Computed values

| compound | space group | system | method | remark | result |
|---|---|---|---|---|---|
| SiO2 on the polar faces of 4H-SiC | - | O atom (bonded to 1 C at 1.45 Å and 1 Si at 1.68 Å with an angle of 120°; 4.1 Å from the defect's centre; 0.5 Å into the amorphous SiO2 from the interface at the C face (000-1) of 4H-SiC) at an O vacancy (charge -1; spin moment 1 μB; 1.7 Å into the amorphous SiO2 from the interface at the C face (000-1) of 4H-SiC) in a stack | PBEsol ΔSCF on HSE06 geometries | atoms' shifts narrowly missed their lab check; one small model of the interface; the mean of any spin-split line | ΔBE (O 1s, same atom, with defect minus without) -0.26 eV |
| theta-Al2O3 | - | F atom occupying an O lattice site, charge 0, spin 1/2, on the O site with 3 Al at a mean 1.79 Å, about Cs symmetry, nucleus: Al with 6 O at 1.84 to 2.01 Å, 3.23 Å from the atom with the most spin, mean of 2 alike | DD-PBE0 on HSE06 geometries | this charge is never the stable one; the isotropic part lacks core polarization | isotropic hyperfine parameter a for ²⁷Al 26.6 MHz; axial part b of the aluminum-27 hyperfine interaction (A∥ = A_iso + 2b) 1.40 MHz |
| elementary step chain-C6* → CCCCC* + C* on NbSi2(10-12) (Si termination) | - | chain-C6: a chain of bare carbon atoms | r2SCAN+rVV10//rev-vdW-DF2 | the same calculation in rev-vdW-DF2 missed its lab check; the surface itself rearranges | transition-state energy relative to the adsorbed reactant 2.07 eV |
| Zn-Si co-doped wurtzite AlN with 4.17% Zn and 4.17% Si on the cation sites | - | stress-free, one quasi-random Al44Zn2Si2N48 cell, single domain | GGA-PBEsol | not checked against measurements | stiffness matrix element C11 374 GPa; stiffness matrix element C12 136 GPa; stiffness matrix element C13 106 GPa; stiffness matrix element C33 357 GPa; stiffness matrix element C44 109 GPa |
| the reactant complex of the gas-phase ligand exchange Ga(CH3)3 + AlH(CH3)2 → GaH(CH3)2 + Al(CH3)3 | - | singlet | ωB97M-V//ωB97X-D3(BJ) | not checked against measurements | 298 K enthalpy referenced to the isolated reactants -60.0 kJ mol⁻¹ |
| Si(100)-(2×1), with one Cl on each dimer atom | - | etch step (*Ge)SiCl3 + *Ge-Cl → *Ge-*Ge + SiCl4(g) (SiCl4 leaving, with a neighbour's Cl; once the site has reacted with 2 Cl2; Ge in place of three of the site's Si neighbours), 1.18 nm² cell | RPBE//r2SCAN+rVV10 | r2SCAN+rVV10 missed its lab check on barriers; includes the strain of a crowded layer | reaction barrier 0.02 eV |
| t-Hf0.5Zr0.5O2:Sc (P42/nmc) with 6.25% Sc on the cation sublattice and 1.56% charge-compensating V_O on the O sublattice | - | clamped to the polar phase's (001) plane at -3% biaxial strain, in its own lowest orientation, one quasi-random Hf15Zr15Sc2O63 cell | GGA-PBEsol | the same calculation in r2SCAN+rVV10 missed its lab check | energy relative to the polar orthorhombic Pca2_1 film -2.3 meV per formula unit |
| krypton–rubidium neutral-atom pair in isolation | - | lowest electronic state found, relative to the separate atoms | scalar-relativistic r2SCAN | not checked against measurements | interatomic potential at 0.7 Å 675.3 eV; interatomic potential at 0.8 Å 424.0 eV; interatomic potential at 0.9 Å 281.5 eV; interatomic potential at 1 Å 192.3 eV; interatomic potential at 1.1 Å 133.5 eV; interatomic potential at 1.2 Å 94.49 eV |
| alpha-quartz SiO2 | P3_221, #154 | Cd atom occupying a Si lattice site, net spin 0 μB at charge 0 and 1 μB at charge -1 | HSE | it has rearranged away from the named sites | ε(1-/0) − Ev 2.85 eV; Ec − ε(1-/0) 4.97 eV |
| non-polar orthorhombic (Pbcn) HfO2 with Te on 6.25% of the cation sites | - | stress-free, one quasi-random Hf30Te2O64 cell | HSE06 on r2SCAN+rVV10 geometries | not checked against measurements | computed VBM–CBM gap (counting any defect levels) 4.64 eV |
| krypton–mercury neutral-atom pair in isolation | - | lowest electronic state found, relative to the separate atoms | scalar-relativistic MP2 | not checked against measurements | interatomic potential at 3 Å 0.206 eV; interatomic potential at 3.25 Å 0.056 eV; interatomic potential at 3.5 Å -0.006 eV |
| intermediate in the gas-phase exchange of ligands between TiF4 and BH3 to give TiHF3 and BH2F | - | singlet, with both the old and the new bonds | ωB97X-D3(BJ) | - | r_Ti–F (bond cleaved in the reaction) 2.06 Å; Mayer bond order of the Ti–F bond broken in the reaction 0.32; r_B–H (bond cleaved in the reaction) 1.26 Å; Mayer bond order of the B–H bond broken in the reaction 0.75; Ti–H distance (bond formed in the reaction) 2.04 Å; Mayer bond order of the Ti–H bond formed in the reaction 0.23 |
| baddeleyite-type HfO2 | - | Mn atom occupying a Hf lattice site, net spin 5 μB at charge +2 and 4 μB at charge +1 | DD-r2SCAN | the spin is unsure; such values missed their lab check | effective mode energy in charge state +2, one-dimensional +2/+1 configuration coordinate 25 meV; lattice relaxation energy in charge state +1, starting from the relaxed structure of charge state +2 1.13 eV; Huang–Rhys factor on the q = +1 potential energy surface, starting from the q = +2 structure 36; effective mode energy in charge state +1, one-dimensional +2/+1 configuration coordinate 26 meV; emission linewidth at 0 K for electron capture by the +2 charge state 0.48 eV |
| orthorhombic Pca2₁ Hf0.5Zr0.5O2 | - | (111) film at +2% biaxial strain, one quasi-random Hf16Zr16O64 cell, uniform polarization reversal through the tetragonal structure | r²SCAN | the same calculation in r2SCAN+rVV10 missed its lab check; real films switch at far lower fields | intrinsic coercive field for forward switching, from the steepest slope of the energy path 10.4 MV/cm; intrinsic switching field from the maximum slope of the energy path, backward 10.1 MV/cm |
| gas-phase formation of TiH(CH3)Cl2 and AlH2Cl from Ti(CH3)Cl3 and AlH3 via ligand exchange | - | - | collision-limit rate theory on PW6B95-D3(BJ)//ωB97X-D3(BJ) | not checked against measurements; no saddle was found, and the real rate may be far lower | log10 rate constant (upper bound, cm3 molecule-1 s-1, 100 °C, high-P limit) -11.9; log10 rate constant (upper bound, cm3 molecule-1 s-1, 200 °C, high-P limit) -11.0; log10 rate constant (upper bound, cm3 molecule-1 s-1, 300 °C, high-P limit) -10.4; log10 rate constant (upper bound, cm3 molecule-1 s-1, 400 °C, high-P limit) -10.1 |
| (0001) face of 4H-SiC with each surface silicon capped by a single OH group | - | band of the O-H stretch of hydrogen-bonded OH bonded to Si (12 modes per cell), 1.0 nm² cell | GGA-PBEsol | not checked against measurements; an idealized termination | IR band intensity per simulation cell (electric field along the surface normal) 100 km/mol |
| Mo(CH2CHCH) adsorbed on Mo(110) | - | - | rev-vdW-DF2 | this method missed its lab check | formation energy (reference species: Mo(s), CH4(g), H2(g)) 2.82 eV |
| manganese–rhenium neutral-atom pair in isolation | - | lowest electronic state found, relative to the separate atoms | scalar-relativistic PBE0 | not checked against measurements; lacks spin-orbit coupling, which matters here | interatomic potential at 1 Å 127.2 eV; interatomic potential at 1.1 Å 74.50 eV; interatomic potential at 1.2 Å 43.05 eV; interatomic potential at 1.3 Å 24.41 eV; interatomic potential at 1.4 Å 13.56 eV; interatomic potential at 1.5 Å 7.408 eV |
| F-loss channel forming CClBr2⁻ in DEA to gaseous CFClBr2 | - | - | B2GP-PLYP-D3(BJ)//ωB97X-D3(BJ) | not checked against measurements | thermodynamic threshold (T = 0 K) 2.18 eV |
| reaction Ru(EtCp)(dmpd)* → Ru(dmpd)* + (EtCp)* on Ru(0001) precovered with 3.8 NH per nm² | - | 1.59 nm² cell, dmpd: 2,4-dimethylpentadienyl | r2SCAN+rVV10//rev-vdW-DF2 | the same calculation in rev-vdW-DF2 missed its lab check on clean surfaces' barriers; any barrier to entering the layer is left out; the saddle is mainly another motion than the bond's breaking | transition-state level on the energy profile, with the gas-phase reactant as zero -0.03 eV |
| amorphous form of InGaZnO4 | - | In atom (bonded to 6 O; to 5 O without the defect; 2.84 Å from the defect) at interstitial H (charge -1; as a hydroxyl; nearest metals Ga at 2.4 Å, Ga at 2.5 Å, Ga at 2.7 Å, In at 2.8 Å and Ga at 2.9 Å) | HSE06 on r2SCAN geometries | such values missed their lab check, which had only other elements; a learned potential made the glass; it may ionize in a larger cell; metals trap two of the electrons, and in HSE06 such forms are almost never as stable as charge +1 | indium-115 quadrupolar coupling C_Q -213 MHz |
| tungstenite (WS2) | P6_3/mmc, #194 | C atom occupying a S lattice site, 2H polytype, at the measured lattice, charge 0, atom: W with 1 C at 2.02 Å and 5 S at 2.41 to 2.44 Å, 2.0 Å from the defect | r2SCAN ΔSCF | such values missed their lab check, which had only other elements | binding-energy shift of the W 4f photoemission peak from its position in the defect-free material -0.20 eV; initial-state component of the tungsten 4f XPS chemical shift, referenced to the defect-free host -0.22 eV; screening contribution to the W 4f binding-energy shift with respect to the pristine crystal 0.02 eV |
| gas-phase dissociative electron attachment e⁻ + Se(OH)(OMe) → Se(OH) + OCH3⁻ | - | - | B2GP-PLYP-D3(BJ)//ωB97X-D3(BJ) | not checked against measurements | thermodynamic threshold (T = 0 K) 0.91 eV |
| e + GeOI → O + GeI+ + 2e (dissociative ionization, gas phase) | - | - | r2SCAN-D4//ωB97X-D3(BJ) | not checked against measurements | thermodynamic threshold (T = 0 K) 11.68 eV |